Calculated properties

crystal & space group & system & theory & remark & result \\
\hline
A-type La2O3 & - & pair made of a Zr atom occupying a La lattice site and a N atom occupying an O lattice site, net charge -2, on the oxygen lattice site with 6 O–La bonds of 2.73 Å & r²SCAN & such values missed their lab check & mean initial-state O 1s binding energy shift of 2 atoms at 2.3 Å from the defect centre, relative to the pristine crystal -0.01 eV; mean initial-state O 1s binding energy shift of 2 atoms at 3.3 Å from the defect centre, relative to the pristine crystal -0.26 eV; mean O 1s BE shift vs. defect-free bulk in the initial-state approximation (2 atoms 3.5 Å from the defect centre, lower-valued of 2 groups at this distance) -0.36 eV; initial-state O 1s core-level shift (CLS, binding-energy scale) from pristine bulk for one atom in the shell 3.5 Å from the defect center, higher in value of the shell's 2 site classes -0.25 eV; initial-state ΔBE(O 1s) vs. defect-free crystal (single atom at r = 3.6 Å from defect center) -0.19 eV; mean initial-state O 1s binding energy shift of 2 atoms at 4.3 Å from the defect centre, relative to the pristine crystal -0.18 eV \\
ordered Hf0.5Zr0.5O2 & Pc & pair made of a Ti atom occupying a Hf lattice site and a Mg atom occupying a Hf lattice site, polar o-phase, (001) planes stacked Hf/Zr/Hf/Zr, q = 0 & r²SCAN & such values missed their lab check & initial-state ΔBE(O 1s) vs. defect-free crystal (single atom at r = 1.0 Å from defect center) 0.00 eV; initial-state ΔBE(O 1s) vs. defect-free crystal (single atom at r = 2.0 Å from defect center) 2.05 eV; initial-state ΔBE(O 1s) vs. defect-free crystal (single atom at r = 2.3 Å from defect center) 0.03 eV; O 1s binding energy shift from the defect-free crystal in the initial-state approximation, for one atom 2.7 Å from the defect centre (lower value of 2 site types at this distance) -0.46 eV; initial-state O 1s core-level shift (CLS, binding-energy scale) from pristine bulk for one atom in the shell 2.7 Å from the defect center, higher in value of the shell's 2 site classes -0.03 eV; initial-state ΔBE(O 1s) vs. defect-free crystal (single atom at r = 2.8 Å from defect center) 0.38 eV \\